DFT results

compound  symmetry  case  theory  remark  result
amorphous Ga-Zn oxide (Ga:Zn = 1:2)  -  Ga atom (neighbours O at 1.85, 1.87 and 1.88 Å; H at 1.64 Å; nearest metal Zn at 2.96 Å; 1.64 Å from the defect) at an O vacancy holding one H (charge +1; as H on metal; the missing O was bonded to 1 Ga and 3 Zn; nearest metals Ga at 1.8 Å, Zn at 2.0 Å, Zn at 2.3 Å, Zn at 3.1 Å and Ga at 3.4 Å)  LAK ΔSCF on r2SCAN geometries  not checked against measurements; a learned potential made the glass; includes a lasting rearrangement of the glass; without the cell's charged background, about 0.2 eV higher per unit of positive charge  Ga 2p XPS binding energy shift vs. the mean over Ga atoms in the defect-free film 0.59 eV
amorphous Ga-Zn oxide (Ga:Zn = 2:1)  -  Ga atom (neighbours O at 1.82, 1.87 and 1.89 Å; H at 1.59 Å; nearest metal Zn at 2.95 Å; 1.59 Å from the defect) at an O vacancy holding one H (charge +1; as H on metal; the missing O was bonded to 2 Ga and 1 Zn; nearest metals Ga at 1.9 Å, Zn at 2.0 Å, Ga at 2.5 Å, Ga at 2.5 Å and Zn at 3.5 Å)  HSE06 ΔSCF on r2SCAN geometries  not checked against measurements; a learned potential made the glass; includes a lasting rearrangement of the glass; without the cell's charged background, about 0.2 eV higher per unit of positive charge  Ga 2p XPS binding energy shift vs. the mean over Ga atoms in the defect-free film 0.34 eV
amorphous indium gallium oxide with an atomic In:Ga ratio of 1:5  -  Ga atom (with a share of the trapped electrons; neighbours O at 1.90, 1.96 and 1.96 Å; nearest metal Ga at 2.48 Å; 2.41 Å from the defect) at interstitial H (charge -1; as a hydroxyl; nearest metals Ga at 2.4 Å, Ga at 2.5 Å, In at 2.6 Å, Ga at 3.0 Å and Ga at 3.1 Å)  HSE06 ΔSCF on r2SCAN geometries  not checked against measurements; a learned potential made the glass; metals trap two of the electrons, and in HSE06 such forms are almost never as stable as charge +1; without the cell's charged background, about 0.2 eV higher per unit of positive charge  Ga 2p XPS binding energy shift vs. the mean over Ga atoms in the defect-free film -0.32 eV
amorphous In-Ga oxide (In:Ga = 2:1)  -  Ga atom (neighbours O at 1.85, 1.87, 2.03 and 2.08 Å; H at 1.80 Å; nearest metal In at 3.20 Å; 1.8 Å from the defect) at an O vacancy holding one H (charge -1; as H on metal; the missing O was bonded to 2 In and 1 Ga; nearest metals Ga at 1.9 Å, In at 2.2 Å, In at 2.3 Å, In at 3.0 Å and In at 3.6 Å)  r2SCAN ΔSCF  not checked against measurements; a learned potential made the glass; it may ionize in a larger cell; metals trap two of the electrons, and in HSE06 such forms are almost never as stable as charge +1; includes a lasting rearrangement of the glass; without the cell's charged background, about 0.2 eV higher per unit of positive charge  Ga 2p XPS binding energy shift vs. the mean over Ga atoms in the defect-free film 0.48 eV
amorphous 2:3:1 indium-gallium-zinc oxide  -  Ga atom (with a share of the trapped electrons; neighbours O at 1.87, 1.89 and 1.93 Å; nearest metal In at 2.69 Å; 1.6 Å from the defect) at an O vacancy (charge 0; the missing O was bonded to 1 In and 2 Ga; nearest metals Ga at 1.6 Å, In at 1.7 Å, Ga at 2.8 Å, Ga at 3.2 Å and Ga at 3.6 Å)  r2SCAN ΔSCF  not checked against measurements; a learned potential made the glass; includes a lasting rearrangement of the glass  Ga 2p XPS binding energy shift vs. the mean over Ga atoms in the defect-free film -0.30 eV
amorphous Ga2O3  -  Ga atom (with a share of the trapped electrons; neighbours O at 1.87, 1.96 and 2.02 Å; nearest metal Ga at 2.53 Å; 5.79 Å from the defect) at interstitial H (charge -1; as a hydroxyl; nearest metals Ga at 2.5 Å, Ga at 2.5 Å, Ga at 2.7 Å, Ga at 2.9 Å and Ga at 3.1 Å)  HSE06 ΔSCF on r2SCAN geometries  not checked against measurements; a learned potential made the glass; metals trap two of the electrons; without the cell's charged background, about 0.2 eV higher per unit of positive charge  Ga 2p XPS binding energy shift vs. the mean over Ga atoms in the defect-free film -0.66 eV
Al$_2$O$_3$-on-GaN heterostructure with (0001) substrate orientation  -  Ga atom (bonded to 3 N at 1.95 to 1.97 Å and 1 O at 1.96 Å; 5.3 Å from the defect's centre; 0.8 Å into the GaN from the interface at the Ga face (0001) of GaN) at a Ga vacancy (charge 0; spin moment 3 μB; 6.1 Å into the GaN from the interface at the Ga face (0001) of GaN) in a stack  r2SCAN ΔSCF on HSE06 geometries  atoms' shifts narrowly missed their lab check; one small model of the interface; the glass has partly ordered; the mean of any spin-split line  Ga 2p core-level shift (CLS) from the mean binding energy inside the GaN in the absence of the defect 0.36 eV
amorphous indium gallium oxide with an atomic In:Ga ratio of 1:2  -  Ga atom (neighbours O at 1.83, 1.89, 1.90 and 1.91 Å; H at 1.74 Å; nearest metal In at 2.90 Å; 1.74 Å from the defect) at interstitial H (charge -1; as H on metal; nearest metals Ga at 1.7 Å, In at 1.9 Å, In at 2.4 Å, Ga at 2.9 Å and Ga at 3.4 Å)  LAK ΔSCF on r2SCAN geometries  not checked against measurements; a learned potential made the glass; usually not the lowest form at this charge; without the cell's charged background, about 0.2 eV higher per unit of positive charge  Ga 2p XPS binding energy shift vs. the mean over Ga atoms in the defect-free film -0.44 eV
Al$_{0.25}$Ga$_{0.75}$N coherently grown on (0001)-oriented GaN  -  Ga atom (bonded to 3 N at 1.86 to 1.87 Å; 2.4 Å from the defect's centre; 3.4 Å into the GaN from the interface at the Ga face (0001) of GaN) at an N vacancy (charge +3; 4.2 Å into the GaN from the interface at the Ga face (0001) of GaN) in a stack  PBEsol ΔSCF on HSE06 geometries  atoms' shifts narrowly missed their lab check; one small model of the interface; the alloy is an ordered stand-in; a final state kept from drawing electrons into an empty level  change in the same atom's Ga 2p binding energy on introducing the defect 1.70 eV; Ga 2p initial-state shift referenced to the same atom without the defect 1.92 eV; final-state contribution to the Ga 2p core-level shift relative to the same atom without the defect -0.22 eV
amorphous 2:1:1 indium-gallium-zinc oxide  -  Ga atom (with a share of the trapped electrons; neighbours O at 1.88, 1.91 and 2.06 Å; nearest metal In at 2.65 Å; 1.59 Å from the defect) at an O vacancy with one H 2.9 Å away (charge -1; as H on metal; the missing O was bonded to 2 In, 1 Ga and 1 Zn; the metals nearest to the vacant site are Ga at 1.6 Å, In at 1.9 Å, Zn at 2.3 Å, In at 2.3 Å and Zn at 3.0 Å)  r2SCAN ΔSCF  not checked against measurements; a learned potential made the glass; it may ionize in a larger cell; metals trap two of the electrons, and in HSE06 such forms are almost never as stable as charge +1; without the cell's charged background, about 0.2 eV higher per unit of positive charge  Ga 2p XPS binding energy shift vs. the mean over Ga atoms in the defect-free film -0.40 eV
rutile germania  P4$_2$/mnm, #136  $\mathrm{Sb_{Ge}}$-$\mathrm{Ga_{Ge}}$ associate, charge 0, atom: Ga with 6 O at 1.90 to 1.97 Å, part of the defect  HSE06 ΔSCF on r2SCAN geometries  such values missed their lab check, which had only other elements  Ga 2p BE shift referenced to the gallium-on-germanium defect with charge -1 0.43 eV